Computed values

crystal  case  theory  remark  B_VRH [GPa]  G_VRH [GPa]
Al,W-codoped polar orthorhombic ZrO2 (Pca2₁) with 6.25% Al and 3.12% W on the cation sites  zero stress, one Zr29Al2WO64 special quasirandom structure (SQS)  HSE  not checked against measurements; uncertain, as one strain is very soft  170  80
ZrO2:Si in the polar orthorhombic phase at 12.5% cation substitution, the dopants filling adjacent (100) cation planes in turn  Zr28Si4O64 supercell, cell shape and volume relaxed to zero stress  GGA-PBEsol  not checked against measurements  203  88